## Y2Ga3Ge (Pmm2)
r2SCAN+rVV10 results
magnetic moment: 0.00 μB/atom

## YbBr2 (Pbca)
r2SCAN results
magnetic moment: 0.00 μB/atom

## ordered ZnSn0.5Si0.5N2 (Pc)
r2SCAN results
magnetic moment: 0.00 μB/atom

## LaPd3Sb2 (C2/m)
r2SCAN results
magnetic moment: 0.00 μB/atom

## Ta5H3 (P1)
r2SCAN results
magnetic moment: 0.00 μB/atom

## La3Mg3Ru2 (P4/mmm)
r2SCAN results
magnetic moment: 0.00 μB/atom

## Tl2Ti4O9 (C2/m)
r2SCAN+rVV10 results
magnetic moment: 0.00 μB/atom

## α-CdSO4
r2SCAN results
magnetic moment: 0.00 μB/atom